Simulation summary

crystal	space group	case	method	result
CoIr<sub>3</sub>(11-20) slab	No. 187	5.4 Å film	r2SCAN meta-GGA	DOS within ~0.2 eV of E<sub>F</sub> 1.176 states/eV per atom; spin polarization around the Fermi energy -5.05 %; maximum local spin moment 2.212 μB
MoI<sub>3</sub>	No. 59	-	r2SCAN+rVV10	calculated widest band gap in the vicinity of the Fermi level 1.734 eV; calculated energy gap between occupied and unoccupied states 1.734 eV